Calculated properties

With PET-MAD-S 1.6 (machine-learned potential), we obtain for fluorite-type lutetium dihydride (Fm-3m) (+2.25% biaxial strain in the (001) plane, other dimensions held) an energy relative to the unstrained cell of 7.294 meV/atom and a mean in-plane stress, positive in tension of 4.864 GPa.

With PET-MAD-S 1.6 (machine-learned potential), we obtain for SnSi3 (P3m1) (+2% biaxial strain in the (0001) plane) an energy relative to the unstrained cell of 9.218 meV/atom and a mean in-plane stress, positive in tension of 3.045 GPa.

Calculations on calcium carbide-I (I4/mmm) (+1.5% uniaxial strain along [110]) with PBEsol yield an energy relative to the unstrained cell of 1.032 meV/atom and a uniaxial stress, positive in tension of 1.490 GPa.

Calculations on Al2NP (R3m) (-2.4% biaxial strain in the (0001) plane, other dimensions held) with PET-MAD-S 1.6+D3(BJ) (machine-learned potential) yield an energy relative to the unstrained cell of 14.80 meV/atom and a mean in-plane stress, positive in tension of -7.014 GPa.

Calculations on In2GaN3 (P-3m1) (+3% biaxial strain in the (0001) plane) with PBE+D3 yield an energy relative to the unstrained cell of 24.11 meV/atom and a mean in-plane stress, positive in tension of 10.54 GPa.

With rigid-ion Morse (force field), we obtain for MgZnO2 (P4/mmm) (+2.4% biaxial strain in the (110) plane) an energy relative to the unstrained cell of 9.951 meV/atom and a mean in-plane stress, positive in tension of 6.696 GPa.

Calculations on Be2C (Fm-3m) (+1.5% biaxial strain in the (001) plane) with PET-OMat-S (machine-learned potential) yield an energy relative to the unstrained cell of 5.444 meV/atom and a mean in-plane stress, positive in tension of 8.299 GPa.

Calculations on antifluorite lithium selenide (+2% biaxial strain in the (111) plane, other dimensions held) with PBE+D3(BJ) yield an energy relative to the unstrained cell of 3.910 meV/atom and a mean in-plane stress, positive in tension of 1.799 GPa.

Calculations on B2 ruthenium aluminide (Pm-3m) (+0.8% biaxial strain in the (001) plane) with PBEsol (remark: doubtful) yield an energy relative to the unstrained cell of 1.725 meV/atom.

Calculations on anatase (titanium dioxide) (+1% biaxial strain in the (001) plane) with GFN1-xTB (tight binding) yield an energy relative to the unstrained cell of 1.324 meV/atom and a mean in-plane stress, positive in tension of 2.093 GPa.

With MACE-MPA-0 (machine-learned potential), we obtain for rock-salt ScSb (Fm-3m) (+0.5% biaxial strain in the (110) plane) an energy relative to the unstrained cell of 0.513 meV/atom and a mean in-plane stress, positive in tension of 0.634 GPa.

With PET-OMAD-S (machine-learned potential), we obtain for zinc-blende aluminum phosphide (+1% uniaxial strain along [111]) an energy relative to the unstrained cell of 0.883 meV/atom and a uniaxial stress, positive in tension of 1.378 GPa.